Calculated properties

- OH-terminated α-cristobalite SiO2(101) with 4.9 OH nm⁻² as single silanols, reaction O-H* + AlH3(NMe3) → O-AlH2(NMe3)* + H2 (first ligand exchange), periodic cell with a 1.63 nm² cross section: transition-state theory on HSE06-D3(BJ)//r2SCAN+rVV10 (remark: r2SCAN+rVV10 missed its lab check on barriers) log10(k_f/s⁻¹) at 300 °C starting from the adsorbed pre-reaction complex 8.0, log10(k_f/s⁻¹) at 400 °C starting from the adsorbed pre-reaction complex 8.6
- amorphous oxide with a metal composition of In:Ga:Zn = 10:1:1, In atom (bonded to 6 O at 2.04 to 2.35 Å), sample 6, generated by quenching, no defect introduced: r2SCAN with semicore states (remark: such values missed their lab check, which had only other elements; a learned potential made the glass; the sign means little, as η is near 1) quadrupole coupling constant C_Q of ¹¹⁵In 289 MHz
- gaseous Zn(iBu), name: isobutylzinc: G0W0@ωB97X-D3(BJ)//ωB97X-D3(BJ) (remark: not checked against measurements) binding energy of occupied level 1, counted from the highest, with levels of like energy grouped 7.0 eV, binding energy of occupied level 2, counted from the highest, with levels of like energy grouped 9.5 eV, binding energy of occupied level 3, counted from the highest, with levels of like energy grouped 10.5 eV, binding energy of occupied level 4, counted from the highest, with levels of like energy grouped 11.8 eV, binding energy of occupied level 5, counted from the highest, with levels of like energy grouped 12.3 eV, binding energy of occupied level 6, counted from the highest, with levels of like energy grouped 13.0 eV
- F-adsorbed Nb(110) (θ = 9.8 F/nm², initially adsorbate-free surface), reaction HF(g) → F(surface) + 1/2 H2(g), lateral cell area of 0.92 nm²: rev-vdW-DF2//r2SCAN+rVV10 (remark: r2SCAN+rVV10 missed its lab check) average reaction energy from zero to this coverage -2.05 eV
- copper dialuminide (CuAl2) (I4/mcm), randomly placed Ir atoms on Cu sites, 9% of Cu sites, equivalent to 2.9 per 100 total lattice sites, no thermal vibrations, isotropic average: PBEsol + Kubo-Greenwood residual resistivity ρ_0 11.7 micro-ohm cm, specific residual resistivity of the defects ρ_0/c 4.1 μΩ cm per % of sites
- clean anatase (101) face of TiO2, reaction AlCl3 → AlCl2* + Cl* (dissociative adsorption), periodic cell with a 1.16 nm² cross section: r2SCAN+rVV10 (remark: this method missed its lab check on barriers) energy barrier relative to the adsorbed reactants 0.98 eV, E_TS relative to the separated reactants -1.76 eV, reverse activation barrier E_a,r 0.90 eV
- the reaction Ti(CH3)Cl3* → TiCl3* + CH3* on Al-terminated Al3Ti(110) precovered with 17.9 Ti per nm², 1.4 nm² cell: r2SCAN+rVV10//rev-vdW-DF2 (remark: the same calculation in rev-vdW-DF2 missed its lab check on clean surfaces' barriers; the saddle has no imaginary mode on a rigid slab; the surface itself rearranges; may include the slab's own magnetism; the clean surface was searched harder than the layer) transition-state energy relative to that on the clean surface, both referenced to the gas phase -4.74 eV
- TiN (Fm-3m), ordered alloy with V on 1 of 8 Ti sites, neutral Ti7VN8 cell of symmetry Fm-3m, in tension along [100], other stresses relaxed: r²SCAN elastic strain energy per atom under a tensile strain of 1% 1.6 meV/atom, elastic strain energy per atom under a tensile strain of 2.5% 9.4 meV/atom, elastic strain energy per atom under a tensile strain of 5% 34.1 meV/atom, elastic strain energy per atom under a tensile strain of 7.5% 69.8 meV/atom, elastic strain energy per atom under a tensile strain of 10% 112.8 meV/atom, elastic strain energy per atom under a tensile strain of 12.5% 159.6 meV/atom
- initially bare cubic TaN(100), then modified (added F: 1.3 per nm²), recoil ejection of F from the surface, kick along the outward normal to the F atom, which has 1 F-Ta bond to the surface and is outermost, 0.77 nm² cell at 0 K, one trajectory after a recoil of 6.29 eV: r2SCAN molecular dynamics (remark: the fragment may still share charge with the slab where its flight was stopped) peak restoring force on F 3.16 eV/Å, outward normal displacement of F at peak force 0.45 Å, angle between the flight direction and the surface normal as the F comes clear 1 degrees, kinetic energy of F parallel to the surface at the moment of escape 0.00 eV, lattice kinetic energy as the departing F atom clears the slab 0.05 eV, greatest atomic displacement in the substrate at the instant the recoiling F escapes 0.22 Å
- SiO2 on the polar faces of 4H-SiC, C atom (bonded to 4 Si at 1.87 to 1.88 Å; 3.2 Å from the defect's centre; 3.8 Å into the 4H-SiC from the interface at the Si face (0001) of 4H-SiC) at a C vacancy (charge 0; 6.4 Å into the 4H-SiC from the interface at the Si face (0001) of 4H-SiC) in a stack: r2SCAN ΔSCF on HSE06 geometries (remark: atoms' shifts narrowly missed their lab check; one small model of the interface) C 1s chemical shift relative to the same atom in the absence of the defect -0.12 eV
- TiI4 on I-covered, Si-terminated TiSi2(111) (C54 phase, I coverage 5.9 nm⁻²), simulation cell of 1.36 nm² in the surface plane: optB88-vdW//rev-vdW-DF2 (remark: the same calculation in rev-vdW-DF2 missed its lab check on clean surfaces; the layer has a lower arrangement that the search missed) adsorption energy (negative values indicate binding) -0.80 eV
- pristine NiAl(110), ordered monolayer of the phosphonic acid C11H26NO3P (R-PO(OH)2 → RPO3H* + ½ H2, R = 11-aminoundecyl), 4.33 molecules/nm², 1 per cell: rev-vdW-DF2 number of gauche dihedrals in the tail chains 0 per cell, average number of bonds to the surface 2 per molecule, average O–Al bond length (molecule–surface) 1.90 Å
- solid-state V(C5H5)2F, molecular solid, space group: P2/c, formula units per primitive cell: 4: rev-vdW-DF2 (remark: this method missed its lab check on differences between like compounds; this functional's sublimation energies depend on the pseudopotentials) static sublimation energy without vibrational contributions 105.9 kJ mol⁻¹, ΔH_subl at T = 298 K 99.5 kJ mol⁻¹, static sublimation energy without molecular relaxation 108.9 kJ mol⁻¹, energy change on relaxing an isolated molecule from its crystal geometry -3.0 kJ mol⁻¹
- NH2/OH/NH-terminated a-Si2N2O (1.7, 3.4 and 3.4 groups/nm², respectively), etch step (*N)(*O)2SiF + HCl(g) → (*N)(*O)SiClF + *OH (HCl breaking the Si-O back bond), Si centre, starting bond lengths Si–F 1.59 Å, Si–O 1.62 Å, Si–O 1.62 Å, Si–N 1.70 Å, 1.62 Å bond cleaved, surface area per cell 1.18 nm²: rev-vdW-DF2//r2SCAN+rVV10 (remark: not checked against measurements; a proton is already shared or passed in the adsorbed state; one patch of a glass that a learned potential made; one site of one small amorphous model; the surface is metastable, as it has a lower form) reactant adsorption energy (negative if bound) -0.70 eV
- B1 magnesia, Ti_Mg–V_Mg complex, charge 0, atom: Ti with 6 O at 1.89 to 2.12 Å, part of the defect: PBEsol ΔSCF on r2SCAN geometries (remark: such values missed their lab check, which had only other elements; less sure, as charge may have moved towards the hole) Ti 2p core-level shift with respect to Ti_Mg in the +2 charge state -0.93 eV
- reaction 28/5 CuAl(s) + [CuCl]4(g) → 16/15 Cu9Al4(s) + 2/3 [AlCl3]2(g): optB88-vdW//rev-vdW-DF2 (remark: this method missed its lab check, putting depositions too far uphill) reaction energy (electronic) -5.82 eV, Gibbs free energy of reaction at 200 °C and 1 bar partial pressure of each gas -5.38 eV, Gibbs free energy of reaction at 300 °C and 1 bar partial pressure of each gas -5.29 eV, Gibbs free energy of reaction at 400 °C and 1 bar partial pressure of each gas -5.21 eV